monoclinic La₄N₃H₃ in P2/m, No. 10 | PBE (remark: doubtful) | mean electron mass 0.57 electron masses
rhombohedral GeBiSbTe₄ in R3m, No. 160 | PBEsol (remark: doubtful) | mean electron mass 0.13 electron masses
monoclinic SnGeBi₄Te₈ in C2/m, No. 12 | LDA | mean electron mass 0.11 electron masses
Ga4SbP3 in P-43m | LDA | mean electron mass 0.08 electron masses
monoclinic HfGeSi₄N₈ in Pm, No. 6 | GFN1-xTB (tight binding) (remark: doubtful) | mean electron mass 7.44 electron masses
monoclinic NbTaLu₂O₈ in P2, No. 3 | PBE | mean electron mass 3.86 electron masses
orthorhombic Ge₄Se₃Te in Cmc2₁, No. 36 | LDA | mean electron mass 0.20 electron masses
Ga4Se3S in Cm | rVV10 | mean electron mass 0.10 electron masses
Sn3S4Se2 in Cm | PBE+D3(BJ) | mean electron mass 0.34 electron masses
SnGe2SiO8 in Pmmn | r2SCAN | mean electron mass 0.28 electron masses
monoclinic AlGa₄As₄Sb in Cm, No. 8 | PBE | mean electron mass 0.04 electron masses
monoclinic Mo₂WS₆ in Cm, No. 8, freestanding sheet, 2 layers | PBE+D3(BJ) | mean electron mass 0.44 electron masses
trigonal TiSi₃C₄ in P3m1, No. 156 | PBE | mean electron mass 0.44 electron masses
monoclinic In₄Te₂SeS in Cm, No. 8, freestanding sheet, 1 layer | r2SCAN+D3(BJ) | mean electron mass 0.22 electron masses
monoclinic Cd₄Se₂STe in Pm, No. 6 | PBEsol | mean electron mass 0.06 electron masses
orthorhombic Cd₃Na₂Se₂S₂ in Cmm2, No. 35 | LDA | mean electron mass 0.13 electron masses
CdTeMoO6 in P-421m, sheet, 2 layers | r2SCAN+D3(BJ) | mean electron mass 1.09 electron masses
Sb2SSeTe in P21/m, sheet, 2 layers | PBE+D3(BJ) | mean electron mass 0.12 electron masses
monoclinic SnGeSi₄ in Cm, No. 8 | WC (remark: doubtful: the gap is so narrow that the bands may be inverted) | mean electron mass 0.26 electron masses
tetragonal SiGe₅N₈ in I4̄, No. 82 | LDA | mean electron mass 0.30 electron masses
double perovskite Sr2LiReO6 in Fm-3m | LDA | mean electron mass 0.82 electron masses
Cs2Au2Br3Cl3 in Fmm2 | LDA | mean electron mass 0.30 electron masses
Al4P2AsSb in Pmm2 | PBEsol | mean electron mass 0.27 electron masses
orthorhombic Sb₂Se₃ in Pnma, No. 62, freestanding sheet, 1 layer | LDA (remark: doubtful) | mean electron mass 0.13 electron masses
orthorhombic GeS in Pnma, sheet, 2 layers | LDA | mean electron mass 0.37 electron masses
δ-GaSe, freestanding sheet, 4 layers | LDA | mean electron mass 0.12 electron masses
triclinic InAlGa₆O₁₂ in P1, No. 1 | LDA | mean electron mass 0.25 electron masses
trigonal AgScP₂S₆ in P3̄1c, No. 163, freestanding sheet, 2 layers | rev-vdW-DF2 | mean electron mass 2.59 electron masses
Al12As9SbP2 in Pm | LDA (remark: doubtful) | mean electron mass 0.32 electron masses
monoclinic Ag₄KCsCl₄IBr in Pm, No. 6 | AM05 | mean electron mass 0.48 electron masses
monoclinic HfIn₂SiO₇ in Cm, No. 8 | PBE | mean electron mass 0.42 electron masses
monoclinic Nb₂Ta₂Li₃NaO₁₂ in Cm, No. 8 | PBE (remark: doubtful) | mean electron mass 3.25 electron masses